First-principles data

| Crystal | Case | Functional | Remark | Result |
|---|---|---|---|---|
| hydroxylated hexagonal La2O3(0001), with 10.0 OH per nm² | reaction O-H* + LaCp3 → O-La(C5H5)2* + CpH (first ligand exchange), 1.20 nm² cell | transition-state theory on ωB97M-V//r2SCAN+rVV10 | r2SCAN+rVV10 missed its lab check on barriers; a barrierless path may exist; a higher saddle may lie on the way; the products lie above the transition state | log₁₀ of the first-order rate constant for reaction from the adsorbed state, in s⁻¹, at 100 °C 0.9; log₁₀ of the first-order rate constant for reaction from the adsorbed state, in s⁻¹, at 200 °C 3.3; log₁₀ of the first-order rate constant for reaction from the adsorbed state, in s⁻¹, at 300 °C 4.9; log₁₀ of the first-order rate constant for reaction from the adsorbed state, in s⁻¹, at 400 °C 6.0 |
| otherwise adsorbate-free GaAs(110) surface | reaction H* + H* → H2(g) (recombinative desorption) at two bonded surface atoms (Al-H and As-H), 1.35 nm² slab cell | transition-state theory on HSE06-D3(BJ)//r2SCAN+rVV10 | r2SCAN+rVV10 missed its lab check on barriers; a higher saddle may lie on the way | lg(k/s⁻¹) at 400 °C 3.7; lg(k/s⁻¹) at 550 °C 5.4; lg(k/s⁻¹) at 700 °C 6.6 |
| hydroxylated α-cristobalite SiO₂(101) (single silanols, 4.9 OH/nm²) | reaction O-Ti(C5H5)(NMe2)2* + H2O → O-Ti(C5H5)(NMe2)(OH)* + HNMe2 (co-reactant's ligand exchange; following O-H* + TiCp(NMe2)3 → O-Ti(C5H5)(NMe2)2* + HNMe2; the grafted Ti is bonded to one O of the surface), periodic cell with a 1.63 nm² cross section | transition-state theory on rev-vdW-DF2//r2SCAN+rVV10 | r2SCAN+rVV10 missed its lab check on barriers; a higher saddle may lie on the way; a lower path may exist | log10 of the first-order rate constant in s⁻¹ for barrier crossing from the adsorbed state at 300 °C 5.6; log10 of the first-order rate constant in s⁻¹ for barrier crossing from the adsorbed state at 400 °C 6.7 |
| bare Rh(111) | reaction SiCl4 → SiCl3* + Cl* (dissociative adsorption), 0.99 nm² cell | transition-state theory on rev-vdW-DF2//r2SCAN+rVV10 | r2SCAN+rVV10 missed its lab check on barriers; its electronic state is in doubt; r2SCAN+rVV10's magnetism here may be an artefact | log₁₀ of the first-order rate constant for reaction from the adsorbed state, in s⁻¹, at 300 °C 9.7; log₁₀ of the first-order rate constant for reaction from the adsorbed state, in s⁻¹, at 400 °C 10.1 |
| uncovered Al(111) surface | reaction SiH4 → SiH3* + H* (dissociative adsorption), 1.10 nm² slab cell | transition-state theory on rev-vdW-DF2//r2SCAN+rVV10 | r2SCAN+rVV10 missed its lab check on barriers; a barrierless path may exist; a higher saddle may lie on the way | log₁₀ of the first-order rate constant for reaction from the adsorbed state, in s⁻¹, at 300 °C 5.3; log₁₀ of the first-order rate constant for reaction from the adsorbed state, in s⁻¹, at 400 °C 6.1 |
| clean GaN(10-10) surface | reaction NH3(g) → NH2* + H* (dissociative adsorption; NH2 goes to the B atom and H to the N atom) at two bonded surface atoms (bare B and bare N), 1.32 nm² slab cell | transition-state theory on HSE06-D3(BJ)//r2SCAN+rVV10 | r2SCAN+rVV10 missed its lab check on barriers; a higher saddle may lie on the way; the adsorbed state is at another site | log₁₀ of the first-order rate constant for reaction from the adsorbed state, in s⁻¹, at 700 °C 4.5; log₁₀ of the first-order rate constant for reaction from the adsorbed state, in s⁻¹, at 900 °C 6.0; log₁₀ of the first-order rate constant for reaction from the adsorbed state, in s⁻¹, at 1100 °C 7.1 |
| GaN(10-10), with one NH2 on each top Ga and one H on each top N | reaction N-H* + Ti(NMe2)4 → N-Ti(NMe2)3* + HNMe2 (first ligand exchange), 0.99 nm² cell | transition-state theory on r2SCAN+rVV10 | this method missed its lab check on barriers | log10 of the first-order rate constant in s⁻¹ for barrier crossing from the adsorbed state at 100 °C 3.5; log10 of the first-order rate constant in s⁻¹ for barrier crossing from the adsorbed state at 200 °C 5.5; log10 of the first-order rate constant in s⁻¹ for barrier crossing from the adsorbed state at 300 °C 6.8; log10 of the first-order rate constant in s⁻¹ for barrier crossing from the adsorbed state at 400 °C 7.7 |
| ZnF2(110) | ligand transfer F* + Zn(CH3)2 → CH3* + ZnF(CH3), which hands CH3 to a top Zn atom (originally bonded to 5 F), 1.65 nm² cell | transition-state theory on r2SCAN+rVV10 | this method missed its lab check on barriers; the products lie above the transition state | log10 of the first-order rate constant in s⁻¹ for reaction of the adsorbed reactant at 150 °C 10.6; log10 of the first-order rate constant in s⁻¹ for reaction of the adsorbed reactant at 250 °C 10.9; log10 of the first-order rate constant in s⁻¹ for reaction of the adsorbed reactant at 350 °C 11.0 |
| bare Cu(111) | reaction O2 → O* + O* (dissociative adsorption), 0.88 nm² cell | transition-state theory on rev-vdW-DF2//r2SCAN+rVV10 | r2SCAN+rVV10 missed its lab check on barriers | log₁₀ of the first-order rate constant for reaction from the adsorbed state, in s⁻¹, at 100 °C 11.9 |
| otherwise clean Si0.5Ge0.5(001)-2×1, strained to the lattice of Si (−2.0%) | reaction SiH2* → SiH* + H* (decomposition of an adsorbed fragment; the group's H moves to a surface Si atom that is two bonds from its site) bridging the two atoms of one dimer (Si and Si), 2.36 nm² cell | transition-state theory on RPBE//r2SCAN+rVV10 | r2SCAN+rVV10 missed its lab check on barriers; one random arrangement of the alloy; the path was followed in a higher electronic state | lg(k/s⁻¹) at 400 °C 5.9; lg(k/s⁻¹) at 600 °C 7.5; lg(k/s⁻¹) at 800 °C 8.5 |
| otherwise H-covered Ge(110) | reaction CH3* + H* → CH4(g) (recombinative desorption) at two top atoms that face each other across a trough (Ge-CH3 and Ge-H), 1.36 nm² cell | transition-state theory on HSE06-D3(BJ)//r2SCAN+rVV10 | r2SCAN+rVV10 missed its lab check on barriers; a state with two lone dangling bonds may have a lower, spin-polarized form | log₁₀ of the first-order rate constant for crossing the barrier from the start of the path, in s⁻¹, at 300 °C -6.6; log₁₀ of the first-order rate constant for crossing the barrier from the start of the path, in s⁻¹, at 400 °C -3.6; log₁₀ of the first-order rate constant for crossing the barrier from the start of the path, in s⁻¹, at 500 °C -1.4 |
| bixbyite-type In₂O₃(111), hydroxylated, with a bridging OH density of 3.4 nm⁻² | reaction O-InMe2* + N2O → O-InMe(OMe)* + N2 (oxidant's insertion; following O-H* + InMe3 → O-InMe2* + CH4; the grafted In is bonded to one O and one OH of the surface), periodic cell with a 1.78 nm² cross section | transition-state theory on HSE06-D3(BJ)//r2SCAN+rVV10 | not checked against measurements | log10 of the first-order rate constant in s⁻¹ for barrier crossing from the adsorbed state at 300 °C -7.4; log10 of the first-order rate constant in s⁻¹ for barrier crossing from the adsorbed state at 400 °C -4.3 |
| GaF₃(01-12) surface at its five-coordinated site | ligand transfer F* + HCOOH → HCOO* + HF, which hands HCOO to a top Ga atom (originally bonded to 5 F), lateral cell area of 2.01 nm² | transition-state theory on RPBE//r2SCAN+rVV10 | r2SCAN+rVV10 missed its lab check on barriers; a lower path may exist | log10 of the first-order rate constant in s⁻¹ for reaction of the adsorbed reactant at 150 °C -2.9; log10 of the first-order rate constant in s⁻¹ for reaction of the adsorbed reactant at 250 °C 0.0; log10 of the first-order rate constant in s⁻¹ for reaction of the adsorbed reactant at 350 °C 2.0 |
| hydroxylated monoclinic ZrO2(001), with 7.5 bridging OH per nm² | reaction O-AlMe(OiPr)* + H2O → O-Al(OH)(OiPr)* + CH4 (co-reactant's ligand exchange; following O-H* + AlMe2(OiPr) → O-AlMe(OiPr)* + CH4; the grafted Al is bonded to two O and one OH of the surface), 1.07 nm² cell | transition-state theory on rev-vdW-DF2//r2SCAN+rVV10 | r2SCAN+rVV10 missed its lab check on barriers | log10 of the first-order rate constant in s⁻¹ for barrier crossing from the adsorbed state at 400 °C 6.6 |
| bare InAs(111)B-(2×2) | reaction PH2C(CH3)3(g) → PHC(CH3)3* + H* (dissociative adsorption) at two atoms of one trimer (bare As and bare As), 1.92 nm² slab cell | transition-state theory on rev-vdW-DF2//r2SCAN+rVV10 | r2SCAN+rVV10 missed its lab check on barriers; a lower path may exist | log₁₀ of the first-order rate constant for reaction from the adsorbed state, in s⁻¹, at 400 °C 3.5; log₁₀ of the first-order rate constant for reaction from the adsorbed state, in s⁻¹, at 550 °C 5.2; log₁₀ of the first-order rate constant for reaction from the adsorbed state, in s⁻¹, at 700 °C 6.5 |
| (0001) surface of β-Si₃N₄ covered with NH₂ (6.0 nm⁻²) and NH (6.0 nm⁻²) | reaction N-SiH2(NEt2)* + N2H4 → N-SiH2(NHNH2)* + HNEt2 (co-reactant's ligand exchange; following N-H* + SiH2(NEt2)2 → N-SiH2(NEt2)* + HNEt2; the grafted Si is bonded to one NH of the surface), periodic cell with a 1.50 nm² cross section | transition-state theory on HSE06-D3(BJ)//r2SCAN+rVV10 with a CCSD(T) cluster correction | r2SCAN+rVV10 missed its lab check on barriers | log10 of the first-order rate constant in s⁻¹ for barrier crossing from the adsorbed state at 300 °C -1.2; log10 of the first-order rate constant in s⁻¹ for barrier crossing from the adsorbed state at 400 °C 0.8 |
| OH-functionalized amorphous InGaZnO₄ (6.9 groups/nm²) | reaction O-H* + AlMe2(OiPr) → O-AlMe(OiPr)* + CH4 (first ligand exchange), periodic cell with a 1.16 nm² cross section | transition-state theory on HSE06-D3(BJ)//r2SCAN+rVV10 | r2SCAN+rVV10 missed its lab check on barriers; one patch of a glass that a learned potential made | log10 of the first-order rate constant in s⁻¹ for barrier crossing from the adsorbed state at 100 °C 1.8; log10 of the first-order rate constant in s⁻¹ for barrier crossing from the adsorbed state at 200 °C 4.2; log10 of the first-order rate constant in s⁻¹ for barrier crossing from the adsorbed state at 300 °C 5.8; log10 of the first-order rate constant in s⁻¹ for barrier crossing from the adsorbed state at 400 °C 6.9 |
| otherwise clean GaN(10-10), one Mg in the nearest like top site (not bonded to the site) | reaction CH3* + H* → CH4(g) (recombinative desorption) at two bonded surface atoms (Ga-CH3 and N-H), 1.32 nm² slab cell | transition-state theory on HSE06-D3(BJ)//r2SCAN+rVV10 | r2SCAN+rVV10 missed its lab check on barriers | lg(k/s⁻¹) at 700 °C 1.8; lg(k/s⁻¹) at 900 °C 3.7; lg(k/s⁻¹) at 1100 °C 5.1 |
| otherwise clean GaSb(110) | reaction AsH2C(CH3)3(g) + Cl* → AsHC(CH3)3* + HCl(g) (exchange with a surface group; the molecule's H atom bonds to the surface group's Cl atom, and the rest of the molecule stays on the surface) at a surface Ga atom, a neighbouring Sb bears H, 1.58 nm² cell | transition-state theory on HSE06-D3(BJ)//r2SCAN+rVV10 | not checked against measurements; the products lie above the transition state | log₁₀ of the first-order rate constant for reaction from the adsorbed state, in s⁻¹, at 400 °C 4.5; log₁₀ of the first-order rate constant for reaction from the adsorbed state, in s⁻¹, at 550 °C 6.1; log₁₀ of the first-order rate constant for reaction from the adsorbed state, in s⁻¹, at 700 °C 7.3 |
| amorphous Ta₂O₅ with an areal OH density of 4.7 groups/nm² | reaction O-H* + O-Ta(NtBu)(NEt2)2* → (O)2Ta(NtBu)(NEt2)* + HNEt2 (later ligand exchange; following O-H* + Ta(NtBu)(NEt2)3 → O-Ta(NtBu)(NEt2)2* + HNEt2; the grafted Ta is bonded to one O of the surface), 1.27 nm² slab cell | transition-state theory on ωB97M-V//r2SCAN+rVV10 | r2SCAN+rVV10 missed its lab check on barriers; may be largely strain; one patch of a glass that a learned potential made; other bonds change too; the starting surface has a lower form | lg(k/s⁻¹) at 100 °C 4.6; lg(k/s⁻¹) at 200 °C 6.3; lg(k/s⁻¹) at 300 °C 7.4; lg(k/s⁻¹) at 400 °C 8.2 |
| Si(100)-(2×1), with one Cl on each dimer atom | etch step (*Si)SiCl3 + Br(g) → *Si• + SiBrCl3(g) (Br• breaking the last Si-Si back bond; once the site has reacted with 2 Cl2), 1.18 nm² cell | transition-state theory on HSE06-D3(BJ)//r2SCAN+rVV10 with a ωB97M-V cluster correction | r2SCAN+rVV10 missed its lab check on barriers; a lower path may exist; includes the strain of a crowded layer; semilocal DFT tends to lower or remove radicals' barriers | log10 of the first-order rate constant in s⁻¹ for reaction of the adsorbed reactant at 25 °C -1.1; log10 of the first-order rate constant in s⁻¹ for reaction of the adsorbed reactant at 250 °C 4.8 |
| otherwise clean InP(110) | reaction CH3* + H* → CH4(g) (recombinative desorption) at two top atoms that face each other across a trough (In-CH3 and P-H), 1.47 nm² cell | transition-state theory on HSE06-D3(BJ)//r2SCAN+rVV10 | r2SCAN+rVV10 missed its lab check on barriers | lg(k/s⁻¹) at 400 °C 4.1; lg(k/s⁻¹) at 550 °C 5.6; lg(k/s⁻¹) at 700 °C 6.6 |
| β-phase Ga₂O₃(010) surface after hydroxylation, with areal densities of 5.8 nm⁻² for terminal OH and 5.8 nm⁻² for bridging OH | reaction O-H* + O-ZnEt* → (O)2Zn* + C2H6 (later ligand exchange; following O-H* + ZnEt2 → O-ZnEt* + C2H6; the grafted Zn is bonded to one O and two OH of the surface), 1.37 nm² slab cell | transition-state theory on HSE06-D3(BJ)//r2SCAN+rVV10 | r2SCAN+rVV10 missed its lab check on barriers; a higher saddle may lie on the way | lg(k/s⁻¹) at 100 °C -3.9; lg(k/s⁻¹) at 200 °C -0.4; lg(k/s⁻¹) at 300 °C 1.8; lg(k/s⁻¹) at 400 °C 3.4 |
| AlOF in the amorphous phase | ligand transfer F* + AlCl2(CH3) → Cl* + AlFCl(CH3), which hands Cl to a top Al atom (originally bonded to 4 F and 2 O), lateral cell area of 1.39 nm² | transition-state theory on HSE06-D3(BJ)//r2SCAN+rVV10 | r2SCAN+rVV10 missed its lab check on barriers; a lower path may exist; one site of one small amorphous model; the barrier may be largely the molecule's release from another site; the products lie above the transition state; the starting site has a lower form | log10 of the first-order rate constant in s⁻¹ for reaction of the adsorbed reactant at 150 °C -4.6; log10 of the first-order rate constant in s⁻¹ for reaction of the adsorbed reactant at 250 °C -1.5; log10 of the first-order rate constant in s⁻¹ for reaction of the adsorbed reactant at 350 °C 0.6 |